First-principles data

GGA-PBEsol gives PbAl$_2$S$_4$ [I422] a magnetic moment per atom of 0.0 μB per atom.
r²SCAN predicts that ZrCu$_5$Al$_7$H [Cm] has a ρ of 5.34 g/cc, a cohesive energy of the solid of 4.04 eV atom⁻¹ and a DOS at the Fermi level of 0.262 per eV per atom.
r2SCAN+rVV10 gives ScCl [R-3m] (remark: the magnetic order is undecided) a maximum local moment m$_{max}$ of 0.39 μ_B, a magnetisation μ$_{0M}$ of 0.22 T, a magnitude of the spin polarization at the Fermi level of 75 % and a ferromagnetic stabilization energy relative to the lowest competing magnetic order of 1 meV per magnetic atom.
r2SCAN+rVV10 predicts that K$_3$Au$_3$Sb$_2$ [R-3m] has a ρ of 6.71 g/cc, a decomposition energy ΔE$_d$ (compound minus competing phases) of -31 meV/atom and a cohesive energy of the solid of 2.98 eV atom⁻¹.
r²SCAN predicts that Li$_2$SiF$_6$ [P4$_2$/mnm] has a volume of 9 Å^3/atom.
HSE06 defect energies with mass action gives WS$_2$-based alloy (MoS$_2$ fraction: 20%, dopant: Nb, doping level: 10^20.6/cm³, growth temp.: 1000 °C, anion share: 0.8) a log10 of the p-type carrier density in 1/cm³ of 20.60 and a solute supersaturation Δμ of 0.0156 eV.
HSE (33% exact exchange) with charged-cell correction gives ZnO, doped with 10^18 cm⁻³ Li, grown at 1300 °C with anion share 1 and 10^0 bar of hydrogen, annealed at 800 °C (remark: hydrogen from H2 or its compound with the anion, whichever gives it the lower chemical potential) an acceptor energy level of 0.499 eV.
r²SCAN gives Ba3Sb2O3 [P63mc] a ρ of 5.39 g/cc, a decomposition energy ΔE$_d$ (compound minus competing phases) of 35 meV/atom and a cohesive energy of the solid of 4.55 eV atom⁻¹.
r2SCAN+rVV10 predicts that La$_2$IrGe$_2$ [C2/m] has a magnetic moment per atom of 0.0 μB per atom.
GGA-PBE predicts that CsRh$_2$AsP [I4mm] has a magnetic moment per atom of 0.0 μB per atom.
r²SCAN predicts that GaN: the GaN(10−10) surface with 1 Ga and 4 H added, structure 94a576 has an energy relative to the initial configuration of -2.58 eV.
VASP (PBEsol) gives carbon-doped GaP with a dopant concentration of 10^19.2 cm⁻³, annealed at 375 °C after growth at 1000 °C, an anion share of 0.8 and a hydrogen pressure of 10^−1.5 bar a log10 of the p-type carrier density in 1/cm³ of 19.19, an acceptor energy level of 0.0392 eV and a solute supersaturation Δμ of 1.43 eV.
r²SCAN gives Li$_4$PtIn [P6/mmm] a formation energy of -0.5 eV atom⁻¹.
r2SCAN+rVV10 gives TaCoGe [F-43m] a volume of 15 Å^3/atom.
r²SCAN predicts that the (103) surface plane of La$_2$BiO$_2$ [I4/mmm] has a surface energy of 0.7 J m⁻².
r²SCAN gives the (101) surface plane of AcPdGaSi$_2$ [I4mm] a surface energy of 1.1 J m⁻².